Calculated properties

GdFe$_2$Si$_2$ (I4/mmm, tetragonal), lattice parameters set to LaFe$_2$Si$_2$ values | r2SCAN | magnetic moment: 2.4 μB/atom
TaFePtPd (I-4m2), +1% biaxial strain in the (001) plane | PBEsol | magnetic moment: 0.5 μB/atom